Within PBEsol on HSE06 geometries, a Zn atom occupying a B lattice site in boron nitride [No. 216] (defect charge +1, total spin 1, approximate point group C3v) is found to have a total spin population on the B atoms of 0.09 electrons, a total spin population on the N atoms of 1.78 electrons and a total spin population on the Zn atoms of 0.13 electrons.